Simulation summary

According to PBEsol, LuZrTi2P2 (I4mm, No. 107) (-0.75% biaxial strain in the (001) plane) has a density of states N(E) averaged over approximately E_F ± 0.2 eV of 0.696 states/eV per atom, an elastic strain energy of 1.712 meV atom⁻¹ and a half-trace of the in-plane stress tensor (compression negative) of -2.287 GPa.